Computed values

- VSn2TaSe8 (P2/m), Te substituting for Se (next to 1 Sn and 2 Ta), 1 in 16: DFT-LDA DOS within ~0.4 eV of E_F 0.510 states/eV per atom
- Ti4SiN3 (P63/mmc): rVV10 DOS within ~0.4 eV of E_F 0.487 states/eV per atom
- LaIrAl2 (R3m), Co substituting for Ir, 1 in 16: r2SCAN+rVV10 DOS within ~0.4 eV of E_F 0.641 states/eV per atom
- CuO2Sr (Cmcm, no. 63), point defect W_Cu, 1 in 8: HSE06 hybrid DFT DOS within ~0.4 eV of E_F 0.108 states/eV per atom
- FeInIr2O7 (Imma, no. 74): r2SCAN meta-GGA (remark: not the ground state; doubtful) DOS within ~0.4 eV of E_F 0.401 states/eV per atom, degree of spin polarisation around E_F 40.16 %, maximum local spin moment 3.938 Bohr magnetons, mixing enthalpy with respect to Fd-3m In2Ir2O7 and Fd-3m Fe2Ir2O7 -10.83 meV per atom
- La2Zn2In (P4/mbm): r2SCAN+D3(BJ)+SOC DOS within ~0.4 eV of E_F 0.760 states/eV per atom
- La12ScY3 (P4/mmm, no. 123), neutral point defect Va_Y (site 2 of 2), 32-atom cell: SG4 DOS within ~0.4 eV of E_F 1.607 states/eV per atom
- Au8Ca3Sn3 (P-1, no. 2), neutral point defect Va_Au (10-fold site), 28-atom cell: r2SCAN+SOC DOS within ~0.4 eV of E_F 0.367 states/eV per atom
- B2 AlIr (Pm-3m, no. 221), point defect Ge_Ir, 1 in 16: r2SCAN meta-GGA DOS within ~0.4 eV of E_F 0.236 states/eV per atom
- Ti2W7 (P-3m1, no. 164), point defect Ta_W (next to 4 Ti and 10 W), 1 in 28: HISS DOS within ~0.4 eV of E_F 0.581 states/eV per atom
- Ni4Ag3In3 (P-3m1), neutral Ni vacancy (site 2 of 2), 30-atom cell: HSE06 hybrid DFT DOS within ~0.4 eV of E_F 0.393 states/eV per atom
- AgBaGa3Hg (P63/mmc, no. 194): optB88-vdW DOS within ~0.4 eV of E_F 0.363 states/eV per atom
- Pd5SnY (P4/mmm, no. 123), point defect Sc_Y, 12.5% Sc: r2SCAN+D3(BJ) DOS within ~0.4 eV of E_F 0.200 states/eV per atom
- Ag13In2 (P-1): r2SCAN+SOC DOS within ~0.4 eV of E_F 0.266 states/eV per atom
- MoSe8TiW2 (Pmm2, no. 25), point defect Te_Se (next to 1 Ti and 2 W), 1 in 16: GFN1-xTB (tight binding) (remark: doubtful: the cell isn't fully relaxed) DOS within ~0.4 eV of E_F 0.451 states/eV per atom
- PdNF (P-1), S substituting for F, 1 in 12: HSE06 hybrid DFT DOS within ~0.4 eV of E_F 0.115 states/eV per atom